Calculated properties

* In3Ga2P2As3 (R3m), (11-20) surface, 6.3 Å film: DFT-PBE electron affinity 4.51 eV
* rhombohedral ordered Ga0.5Al0.5P (R3m), neutral Ga-on-P antisite defect (next to 1 Al and 3 Ga), 28-atom host supercell, chemical potentials taken from the elemental phases: DFT-PBEsol E_f 2.98 eV
* zinc-blende AlP, (110) facet, t_film = 11.6 Å: DFT-PBE IP 5.73 eV
* InGa2AlO6 (R3): DFT-PBEsol (remark: doubtful) hole effective mass (harmonic mean over directions) 1.610 m_e